Compound & Case & Theory & Zero-point energy E$_{ZP}$ [eV] \\
\hline
gaseous WOCl4(py)⁻ & doublet, anion of: tetrachlorooxo(pyridine)tungsten & ωB97X-D3(BJ) & 2.717 \\
gaseous Co(CO)2(NO)(py)⁻ & doublet, in loosely held pieces, anion of: dicarbonyl(nitrosyl)(pyridine)cobalt & ωB97X-D3(BJ) & 3.064 \\
gaseous Sc(SMe)3⁺ & doublet, rearranged, cation of: tris(methanethiolato)scandium & ωB97X-D3(BJ) & 3.197 \\
gaseous Co(NH2)(cod) & name: amido(1,5-cyclooctadiene)cobalt & ωB97X-D3(BJ) & 5.670 \\